DFT (r2SCAN) predicts that Cu3AsS4 in I-42m has a mean on site force constant (Cu) of 69 N/m, a mean on site force constant (As) of 206 N/m and a mean on site force constant (S) of 136 N/m.